Q: What does r2SCAN+SOC give for the Ta3NbC2N2(11-20) surface (No. 187) (4.5 Å thick film)?
A: The electronic density of states near the Fermi level (within about 0.2 eV) is 0.674 states/eV per atom.

Q: What does PET-OMAD-S (machine-learned potential) give for the Sr2OsH6(110) surface (No. 225) (10.7 Å thick film)?
A: The E_surf is 0.7 J m⁻².

Task: estimate the r2SCAN+D3(BJ) result for a neutral C interstitial defect in MgLaSn (No. 194) (36-site supercell, all Δμ = 0 relative to the elemental phases).
Answer: formation enthalpy 1.6 eV

Task: estimate the r2SCAN meta-GGA result for Sr2UCoO6 (No. 225).
Answer: heat of formation -2.9 eV atom⁻¹

Q: What does DFT (PBEsol) give for the Co2Zn2Ga(100) surface (No. 127) (11.8 Å thick film)?
A: The magnetization M is 0.1 μB per atom.

Q: What does HSE06 hybrid DFT give for ordered Sn0.25Si0.75O2 (No. 115)?
A: The average volume per atom is 19 Å³ per atom.

Q: What does HSE12s give for a (0001)-oriented film of Pt2Cu (ca. 13 Å thick)?
A: The electronic density of states near the Fermi level (within about 0.2 eV) is 0.562 states/eV per atom.

Task: estimate the r2SCAN+rVV10 result for the WCoPt(110) surface (No. 44) (10.9 Å thick film).
Answer: work function φ 5.3 eV